Simulation summary

Calculations on ScBC (P63/mmc) with DFT (r2SCAN) yield a G of 225 GPa and an elastic modulus of 510 GPa.
Calculations on CaP (P-62m, #189) with r²SCAN+rVV10 yield a G of 37 GPa and an elastic modulus of 92 GPa.
With r²SCAN+rVV10, we obtain for ordered Cd0.5Zn0.5SiAs2 (I-4, #82) a G of 41 GPa and an elastic modulus of 103 GPa.
With DFT (r2SCAN), we obtain for CaMg2(PO4)2 (P-3, #147) a G of 33 GPa and an elastic modulus of 87 GPa.
With DFT (r2SCAN), we obtain for alpha-Ca3N2 a G of 36 GPa and an elastic modulus of 93 GPa.
With DFT (r2SCAN), we obtain for ordered BeTe0.75Se0.25 (I-42m, #121) a G of 46 GPa and an elastic modulus of 111 GPa.
Calculations on Rb2LiSbCl6 (Fm-3m, #225) with DFT (r2SCAN) yield a G of 12 GPa and an elastic modulus of 31 GPa.
Calculations on Y2CTe (P63/mmc, #194) with DFT (r2SCAN) yield a G of 61.5 GPa and an elastic modulus of 151 GPa.